First-principles data

Cu2SiO4 (space group I41/amd, No. 141) by DFT-PBEsol -> net spin moment 0.27 μB/atom